First-principles data

Task: estimate the rev-vdW-DF2 result for the band of the symmetric C-H stretch of CH3 bonded to C (2 modes per cell) at the reacting site after the step O-H* + Hf(NEtMe)4 → O-Hf(NEtMe)3* + HNEtMe on amorphous SiO$_{2}$ with 4.1 OH/nm² (simulation cell of 1.5 nm²) (remark: one small patch, and a learned potential made the glass; the product may have lower forms).
Answer: average length of the stretching bonds 1.102 Å

Task: estimate the r2SCAN+rVV10 result for the band of the Si-H stretch of SiH bonded to three Si (one mode per cell) at the reacting site after the step Ge2H6(g) → Ge2H5* + H* (at neighbouring atoms of two dimers in one row (bare Si and bare Si)) on clean Si(001)-2×1 (2.4 nm² cell) (remark: the product may have lower forms).
Answer: average length of the stretching bonds 1.495 Å and Cartesian interatomic force constant along the bond 15.8 eV/Å²